DFT results

Q: What does r2SCAN give for Gd4Ni3Os3Ga2 in C2/m?
A: The maximum atomic magnetic moment μ_max is 7.15 μ_B, the net magnetization is 1.64 T, the unsigned degree of spin polarisation at E_F is 10 % and the energy gain of the FM state over the most stable alternative spin configuration is 10 meV per magnetic atom.

Q: What does r2SCAN with spin-orbit coupling in second variation give for orthorhombic Mn3RhPt4 in Cmmm?
A: The orbital magnetic moment of the most magnetic atom (r2SCAN) is 0.020 μ_B.

Task: estimate the HSE06 result for RbSc2F7 in P4/mmm.
Answer: heat of formation -3.9 eV/atom

Task: estimate the PBE result for monoclinic Be3Al4O9 in Cm.
Answer: crystal density 3.41 g/cc, E_compound − E_competing phases 108 meV/atom and atomization energy per atom 6.11 eV/atom

Q: What does r2SCAN give for orthorhombic TaW2ReB4 in Pmm2?
A: The crystal density is 15.44 g/cc, the atomization energy per atom is 7.44 eV/atom and the DOS at E_F is 0.43 per eV per atom.

Q: What does HSE06 give for SrCaBiH in P4/nmm?
A: The computed electronic band gap is 1.0 eV.

Q: What does HSEsol give for hexagonal TlBaBiF6 in P-6?
A: The computed electronic band gap is 4.9 eV.

Q: What does r2SCAN+rVV10 give for Zr2AsTe2 in P-3m1?
A: The net magnetization is 0.0 μ_B/atom.